Simulation summary

Compound	Method	Remark	Result
V<sub>3</sub>S(100)/HfSiO<sub>4</sub>(110)	r2SCAN+rVV10	this method failed a lab check: work of separation	work per unit area to separate the interface into two free surfaces 1.54 J m-2
P4/nmm LaCuOS(001) on Fm-3m SrSe(100)	r2SCAN+rVV10	-	work per unit area to separate the interface into two free surfaces 0.932 J m-2; shortest interfacial contact distance 2.41 Å; dipole potential step across the interface 0.908 eV
In(001)/Ra(100)	r2SCAN+rVV10	-	work per unit area to separate the interface into two free surfaces 1.53 J m-2; shortest interfacial contact distance 3.77 Å; contact potential 1.64 eV
YRh<sub>2</sub>(110)/CdTe(110)	r2SCAN+rVV10	this method failed a lab check: work of separation	work per unit area to separate the interface into two free surfaces 1.84 J m-2
PdSi(101)/Ni<sub>3</sub>B(010)	r2SCAN+rVV10	-	work per unit area to separate the interface into two free surfaces 4.07 J m-2; shortest interfacial contact distance 2.14 Å; contact potential -0.0745 eV
HfSiS(001)/SrTa<sub>4</sub>O<sub>11</sub>(11-22)	r2SCAN+rVV10	this method failed a lab check: work of separation	work per unit area to separate the interface into two free surfaces 0.555 J m-2
TiN(100)/BaZnF<sub>4</sub>(110), fit 2	r2SCAN+rVV10	this method failed a lab check: work of separation	work per unit area to separate the interface into two free surfaces 0.893 J m-2
PtIn<sub>2</sub>(111)/LaMg(110)	r2SCAN+rVV10	-	work per unit area to separate the interface into two free surfaces 2.16 J m-2; shortest interfacial contact distance 2.82 Å; contact potential 0.877 eV